With PBEsol, we obtain for niobium substituting for strontium in cubic strontium ferrate(IV) (1 in every 8 substituted) (remark: doubtful) a spin polarisation in the vicinity of the Fermi level of -40.69 %.
Calculations on a (11-20) slab of trigonal Ga3N2P [P3m1, trigonal] (5.1 Å slab) with r2SCAN+D3(BJ)-ATM yield a computed energy band gap of 1.1 eV.
Calculations on bismuth substituting for tin (site 1 of 3) in monoclinic Sn3PtS5Te3 [Cm, monoclinic] (1 in every 6 substituted) with HSE06+D3(BJ) yield a density of electronic states g(E) within roughly 0.4 eV on either side of the Fermi level of 0.154 states/eV per atom.
Calculations on a (100) slab of tetragonal Y3PSb2 [I4/mmm, tetragonal] (10.5 Å slab) with r2SCAN+rVV10+SOC yield a work function of 3.9 eV.